{"formula": "adsorbed W monomer on compressively strained Rh(111) (3%, biaxial)", "xc": "RPBE", "remark": "not checked against measurements", "adatom migration barrier for hopping in the most favourable direction [eV]": 0.339}
{"formula": "a single Ag adatom on θ-TaN(0001), with a full layer of NH in the places of the next N", "xc": "RPBE", "remark": "the same calculation in r2SCAN+rVV10 missed its lab check on barriers; the search for paths was incomplete; an idealized termination", "adatom migration barrier for hopping in the most favourable direction [eV]": 0.001}
{"formula": "lone iridium adatom on monolayer MoSe2", "xc": "r²SCAN+rVV10", "remark": "this method missed its lab check on barriers", "adatom migration barrier for hopping in the most favourable direction [eV]": 1.179}
{"formula": "a single Fe adatom on Au(100)", "xc": "r²SCAN+rVV10", "remark": "this method missed its lab check on barriers", "adatom migration barrier for hopping in the most favourable direction [eV]": 1.025, "exchange-mechanism migration barrier of the adatom at the surface [eV]": 0.259}
{"formula": "magnesium adatom on iridium (100)", "xc": "RPBE", "remark": "the same calculation in r2SCAN+rVV10 missed its lab check on barriers", "adatom migration barrier for hopping in the most favourable direction [eV]": 0.598}
{"formula": "single adatom of W on Cu(111) with one quarter of its top-layer sites taken by Ta", "xc": "RPBE", "remark": "not checked against measurements; a lower route may have been missed; the adatom is metastable, as it's lower once it enters or rearranges the surface; it may sink or react before it hops; the adatom is partly embedded, or the surface buckles under it; the added element's arrangement is assumed", "adatom migration barrier for hopping in the most favourable direction [eV]": 0.490, "exchange-mechanism migration barrier of the adatom at the surface [eV]": 0.875}
{"formula": "single W atom adsorbed on a pseudomorphic Re bilayer on Ru(0001)", "xc": "DFT-PBEsol", "remark": "not checked against measurements; the added element's arrangement is assumed", "adatom migration barrier for hopping in the most favourable direction [eV]": 0.424}
{"formula": "a single Cr adatom on Ni(100)", "xc": "r²SCAN+rVV10", "remark": "this method missed its lab check on barriers", "adatom migration barrier for hopping in the most favourable direction [eV]": 0.403}
{"formula": "single Si adatom on bare W-terminated WC(0001)", "xc": "rev-vdW-DF2", "remark": "the same calculation in r2SCAN+rVV10 missed its lab check on barriers", "adatom migration barrier for hopping in the most favourable direction [eV]": 0.417}
{"formula": "a single Pd adatom on TiN(111), with a full layer of O in the places of the next N", "xc": "r²SCAN+rVV10", "remark": "this method missed its lab check on barriers; an idealized termination", "adatom migration barrier for hopping in the most favourable direction [eV]": 0.125}
{"formula": "a single Ru adatom on Ta(110) with Pb in a quarter of its top layer", "xc": "DFT-PBEsol", "remark": "not checked against measurements; probably depends on the cell's size; the added element's arrangement is assumed", "adatom migration barrier for hopping in the most favourable direction [eV]": 1.666}
{"formula": "single niobium adatom on a bare GaN(10-10) surface", "xc": "DFT-PBEsol", "remark": "the same calculation in r2SCAN+rVV10 missed its lab check on barriers; the adatom is metastable, as it's lower once it enters or rearranges the surface; assumes that the spin changes freely along the path", "adatom migration barrier for hopping in the most favourable direction [eV]": 1.603, "hopping diffusion barrier along the second easiest direction [eV]": 3.907}
{"formula": "silver adatom on niobium (100)", "xc": "DFT-PBEsol", "remark": "the same calculation in r2SCAN+rVV10 missed its lab check on barriers", "adatom migration barrier for hopping in the most favourable direction [eV]": 0.557}
{"formula": "isolated Ni adatom on Mo(110) under 1.5% biaxial tensile strain", "xc": "DFT-PBEsol", "remark": "not checked against measurements", "adatom migration barrier for hopping in the most favourable direction [eV]": 0.441}
{"formula": "a single O adatom on bare wurtzite ZnO(10-10)", "xc": "HSE06//r²SCAN+rVV10", "remark": "the same calculation in r2SCAN+rVV10 missed its lab check on barriers; assumes that the spin changes freely along the path", "adatom migration barrier for hopping in the most favourable direction [eV]": 0.775, "hopping diffusion barrier along the second easiest direction [eV]": 1.110}
{"formula": "single lead adatom on a bare TaC(100) surface", "xc": "rev-vdW-DF2", "remark": "the same calculation in r2SCAN+rVV10 missed its lab check on barriers", "adatom migration barrier for hopping in the most favourable direction [eV]": 0.472}
{"formula": "isolated Ru atom adsorbed on 1L-WS2 at +3% biaxial strain", "xc": "DFT-PBEsol", "remark": "the same calculation in r2SCAN+rVV10 missed its lab check on barriers", "adatom migration barrier for hopping in the most favourable direction [eV]": 1.060}
{"formula": "a single Ga adatom on Pd(111)", "xc": "r²SCAN+rVV10", "remark": "this method missed its lab check on barriers; the slab's magnetism may be an artefact", "adatom migration barrier for hopping in the most favourable direction [eV]": 0.177}
{"formula": "single silver adatom on a bare TiC(100) surface", "xc": "r²SCAN+rVV10", "remark": "this method missed its lab check on barriers", "adatom migration barrier for hopping in the most favourable direction [eV]": 0.198}
{"formula": "titanium adatom on zirconium (0001)", "xc": "RPBE", "remark": "the same calculation in r2SCAN+rVV10 missed its lab check on barriers; the slab's magnetism may be an artefact", "adatom migration barrier for hopping in the most favourable direction [eV]": 0.003}
{"formula": "isolated Ti adatom on Co(0001) under 1.5% biaxial tensile strain", "xc": "RPBE", "remark": "not checked against measurements", "adatom migration barrier for hopping in the most favourable direction [eV]": 0.192}
{"formula": "silicon adatom on aluminum (110)", "xc": "RPBE", "remark": "the same calculation in r2SCAN+rVV10 missed its lab check on barriers", "adatom migration barrier for hopping in the most favourable direction [eV]": 0.741, "hopping diffusion barrier along the second easiest direction [eV]": 0.808, "exchange-mechanism migration barrier of the adatom at the surface [eV]": 0.813}
{"formula": "single Co adatom on monolayer h-BN under 3% of biaxial tension", "xc": "DFT-PBEsol", "remark": "the same calculation in r2SCAN+rVV10 missed its lab check on barriers; a closer site of lower spin may have been missed", "adatom migration barrier for hopping in the most favourable direction [eV]": 0.297}
{"formula": "nitrogen adatom on tungsten (100)", "xc": "RPBE", "remark": "the same calculation in r2SCAN+rVV10 missed its lab check on barriers; probably depends on the cell's size", "adatom migration barrier for hopping in the most favourable direction [eV]": 0.530}